According to r2SCAN molecular dynamics, a struck O lattice atom in InGaZnO4 (layered Ga/Zn-ordered structure (b < a < c), PKA bonded to 1 Ga and 3 In, 182-atom supercell at 0 K, recoil along [-0.05 1 0.05], 39° from aiming at a bonded neighbour, passing 0.5 Å from the O atom 3.3 Å ahead, one trajectory after a 15.7 eV recoil) (remark: may be off, as a trajectory didn't conserve energy well) has a minimum In–In distance reached in the cell of 3.09 Å, a minimum In–O distance reached in the cell of 1.63 Å, a minimum In–Zn distance reached in the cell of 3.11 Å, a minimum O–O distance reached in the cell of 1.32 Å, a minimum O–Zn distance reached in the cell of 1.64 Å and a minimum Zn–Zn distance reached in the cell of 2.81 Å.